First-principles data

GaEt3 adsorbed on TiN(111), with a full layer of O in the places of the next N, and H on one O in three, adsorbed as the whole molecule, 1.08 per square nanometre by r2SCAN+rVV10 (remark: an idealized termination) → shortest Ga_ads–O_surf bond distance 2.15 Å, largest-magnitude change in Ga-C bond length on adsorption (signed) 0.036 Å
GaMe3 adsorbed on hydroxylated α-Al2O3(0001), with 15.3 bridging OH per nm², adsorbed as the whole molecule, 0.73 per square nanometre by r2SCAN+rVV10 → shortest Ga_ads–O_surf bond distance 2.12 Å, largest-magnitude change in Ga-C bond length on adsorption (signed) 0.036 Å
GaEt3 adsorbed on Mo(110), with half a layer of O in threefold hollows (2×1), adsorbed as the whole molecule, 0.89 per square nanometre by r2SCAN+rVV10 (remark: at best metastable, as a reacted form is lower in r2SCAN+rVV10) → shortest Ga_ads–O_surf bond distance 2.16 Å, largest-magnitude change in Ga-C bond length on adsorption (signed) 0.035 Å, largest-magnitude change in C-H bond length on adsorption (signed) 0.022 Å
GaEt3 adsorbed on hydroxylated rutile SnO2(110), with 4.7 terminal OH and 4.7 bridging OH per nm², adsorbed as the whole molecule, 0.78 per square nanometre by r2SCAN+rVV10 (remark: the gap nearly closes, so it's sensitive to the cell and method; at best metastable, as a reacted form is lower in r2SCAN+rVV10) → shortest Ga_ads–O_surf bond distance 2.14 Å, largest-magnitude change in Ga-C bond length on adsorption (signed) 0.030 Å
GaMe3 adsorbed on α-cristobalite SiO2(101) with 2.4 OSiMe3 and 2.4 OH per nm², adsorbed as the whole molecule, 0.61 per square nanometre by r2SCAN+rVV10 (remark: distant slab atoms move, so it may depend on the cell's size; one of several forms of this termination) → shortest Ga_ads–O_surf bond distance 2.24 Å, largest-magnitude change in Ga-C bond length on adsorption (signed) 0.022 Å
GaCl3 on the 2×1 Si(100) surface, each dimer half OH- and half H-terminated, with the OH ends all on one side of the row, adsorbed as the whole molecule, 0.85 per square nanometre by r2SCAN+rVV10 → shortest Ga_ads–O_surf bond distance 1.95 Å, shortest O-H···Cl hydrogen bond length, from surface H to acceptor Cl 2.37 Å, largest-magnitude change in Ga-Cl bond length on adsorption (signed) 0.071 Å
GaEt3 adsorbed on Ir(111), with a quarter layer of O in fcc hollows (2×2), adsorbed as the whole molecule, 0.98 per square nanometre by rev-vdW-DF2 (remark: at best metastable, as a reacted form is lower in r2SCAN+rVV10) → shortest Ga_ads–O_surf bond distance 2.10 Å